Calculated properties

C3H6MoN2O6 in P2_1/m, No. 11, external pressure of 3 GPa / evGW0@r2SCAN / computed smallest direct gap: 5.877 eV
barium lanthanum manganese sulfide BaLaMn2S5 in P4/mmm, No. 123 / OFR2 / magnetic moment: 1.0 μB per atom
palladium germanide Pd2Ge in P4/nmm, No. 129 / LAK / density of states within about 0.2 eV of the Fermi level: 0.165 states/eV per atom
Rh3IrAl4 intermetallic in P4/mmm, No. 123, +2% biaxial strain parallel to (110) / LAK / volume: 14 Å³ per atom